Calculated properties

At the DFT (r2SCAN) level, a C substitutional on S (C_S) in 2H-molybdenum(IV) sulfide (2H polytype, at the measured lattice, charge -1, C3v symmetry, local vibrational mode: the highest of 2, 2-fold degenerate) shows a share of the mode's kinetic energy (on the defect's C) of 0.92, a share of the mode's kinetic energy (on a Mo 2.04 Å from the defect's C, the higher in share of 2 such) of 0.02 and a share of the mode's kinetic energy (on a Mo 2.04 Å from the defect's C, the lower in share of 2 such) of 0.02.

According to optB88-vdW//rev-vdW-DF2, loss of one O atom from adsorbed HCO to the surface, forming CH* and O*, on Al-terminated Ni2Al3(10-11) (remark: the same calculation in rev-vdW-DF2 missed its lab check) has an activation barrier from the adsorbed reactant of 0.65 eV.

According to LAK with a full core hole on r2SCAN geometries, an O atom (neighbours Ga at 1.99 Å (which has 5 O), In at 2.15 Å (5 O), In at 2.18 Å (6 O), In at 2.45 Å (5 O); 2.8 Å from the defect) at an O vacancy (charge +2; the missing O was bonded to 3 In; nearest metals In at 2.7 Å, In at 2.7 Å, Ga at 2.8 Å, In at 2.9 Å and In at 3.2 Å) in amorphous indium-gallium oxide (1:1 In:Ga) (1 eV broadening, energy scale calibrated to ZnO's measured peak) (remark: not checked against measurements; a learned potential made the glass) has a peak cross-section of the O K-edge absorption (1st of 3 peaks) of 1.09 Mb, a peak cross-section of the O K-edge absorption (2nd of 3 peaks) of 0.60 Mb and a peak cross-section of the O K-edge absorption (3rd of 3 peaks) of 0.54 Mb.

At the DFT (r2SCAN) level, Y diffusion via vacancies in hafnium (Hf) (P63/mmc) (on Hf's site, paired with a vacancy of Hf) (remark: not checked against measurements) shows a migration barrier (in all three dimensions) of 1.10 eV, a top of the highest hop in which the guest moves (above the lowest guest-vacancy pair) of 0.47 eV and a solute-vacancy binding energy (positive if they attract) of 0.21 eV.

At the optB88-vdW//rev-vdW-DF2 level, the reaction Rh(acac)(cod)* → Rh(acac)* + cod* on Rh(211) precovered with 11.2 B per nm² (1.78 nm² cell, acac: acetylacetonate, cod: 1,5-cyclooctadiene) (remark: the same calculation in rev-vdW-DF2 missed its lab check on clean surfaces' barriers; the barrier may be far too high, as the path may not begin at the reactant's lowest pose; the clean surface was searched harder than the layer; DFT didn't follow the whole path; it binds differently on the clean surface) shows an energy of the transition state less that on the clean surface, both relative to the gas of 0.72 eV.

According to DFT (r2SCAN), an O atom (bonded to 2 In and 1 Ga; 3.95 Å from the defect) at an O vacancy holding two H (charge +2; as one H on metal and a hydroxyl; the missing O was bonded to 1 In, 1 Ga and 1 Zn; nearest metals Ga at 1.7 Å, In at 2.3 Å, Zn at 2.4 Å, In at 3.3 Å and Zn at 3.4 Å) in amorphous In-Ga-Zn oxide (In:Ga:Zn = 2:1:2) (remark: such values missed their lab check; a learned potential made the glass) has a quadrupole coupling C_Q of ¹⁷O of 5.58 MHz and a field-gradient asymmetry η of 0.69.

At the PW6B95-D3(BJ)//ωB97X-D3(BJ) level, the gas-phase abstraction IrH(CO)4 + O → Ir(CO)4 + OH (remark: the same calculation in ωB97M-V missed its lab check on activation energies; strong spin-orbit coupling is left out) shows an activation enthalpy at 298 K (from separated reactants, triplet path) of -9.8 kJ/mol.

According to DD-RSH-CAM, a Ba substitutional on Hf (Ba_Hf) in t-hafnium dioxide (remark: this charge state isn't settled) has a distance from the Ba atom to its nearest neighbour, O (charge 0) of 2.49 Å, a displacement of the Ba atom from the lattice site (charge 0) of 0.18 Å, a distance from the Ba atom to its nearest neighbour, O (charge -2) of 2.47 Å, a displacement of the Ba atom from the lattice site (charge -2) of 0.00 Å, a distance from the Ba atom to its nearest neighbour, O (charge -4) of 2.45 Å and a displacement of the Ba atom from the lattice site (charge -4) of 0.03 Å.

At the PBEsol on HSE06 geometries level, a vacancy–S defect pair (V_Si–S_C) in 4H-silicon carbide (4H polytype, charge -1, spin 1/2, on the hexagonal site of C and the quasi-cubic site of Si, about C1 symmetry, nucleus: Si with 4 C at 1.84 to 1.91 Å, 1.84 Å from the atom with the most spin) shows a net spin on the atom (in its Voronoi cell) of 0.007 electrons.

According to optB88-vdW//rev-vdW-DF2, the reaction Ru(PF3)5(g) + 5 (CH3)2NNH2(g) → Ru(s) + 10 HCN(g) + 5 PH3(g) + 15 HF(g) (remark: this method missed its lab check, putting depositions too far uphill) has a reaction free energy with each gas at 1 bar (300 °C) of -0.02 eV.

At the HSE06+D3(BJ)//r2SCAN+rVV10 level, Cu/ML-WS2 (single adatom) at 3% biaxial tension (remark: the same calculation in r2SCAN+rVV10 missed its lab check on metal adatoms) shows an adsorption energy from the free atom (negative if bound) of -1.250 eV.

At the LDA on r2SCAN+rVV10 geometries level, a freestanding (101)-oriented ZrO2 thin film 8 cation layers thick, cut from the ferroelectric orthorhombic Pca2_1 phase (polar axis c, with 3 × (O replaced by 2 F) on each face per 37 Å² cell) (remark: not checked against measurements; includes the effect of the field from its faces' net charge; it may have no barrier to the lower form; only metastable) shows an energy relative to the bulk monoclinic (P21/c) phase and free HF and H2O at 0 K of -225.8 meV per cation.